Simulation summary

| formula | symmetry | system | functional | remark | result |
|---|---|---|---|---|---|
| GeSnO4 | Cmmm | (010) surface, 10.0 Å film | rigid-ion Morse (force field) | - | surface formation energy 1.95 J/m2 |
| (11-20)-oriented γ-molybdenum monocarbide surface | P-6m2, no. 187 | slab thickness = 5.8 Å | PBEsol | doubtful: it includes the strain energy of another functional's geometry | surface formation energy 3.67 J/m2 |
| Ni3S2 | R32 | (0001) surface, 4.7 Å film | PBEsol | - | surface formation energy 1.54 J/m2 |
| GaInO6Zn3 | R3m, no. 160 | point defect V_Zn^0 (site 2 of 3), supercell size: 33 atoms | r2SCAN | doubtful: the moment doesn't fit the electron count, so bands are partly filled on this k-mesh | total magnetization of the cell 1.84 Bohr magnetons; largest atomic spin magnetic moment 0.313 Bohr magnetons |